Calculated properties

hybrid DFT (HSE06) gives a vanadium substitutional on hafnium in CdI2-type HfS2 (remark: this method missed its lab check on levels) a 300 K emission peak width (FWHM) for capture of a CBM electron by the 0 charge state of 0.40 eV.